We ran r2SCAN+SOC on CuTi2As3 (P-4m2) and found that its ΔEf is -0.62 eV atom⁻¹.
We ran HSE06 on CaCu₂Sn (R-3m) (at the lattice parameters of CaPd₂Sn) and found that its frequency of the lowest Γ-point optical mode (negative values denote imaginary frequencies) is 41.41 cm-1.
We ran HSE06 on Mg₄NbS₅ (I4/m) and found that its computed bandgap energy is 0.00 eV.
When InGaPSb (R3m) (+2.4% uniaxial deformation along [0001]) is calculated with PET-OMat-S (machine-learned potential), the average volume per atom is 28.6 Å³ per atom.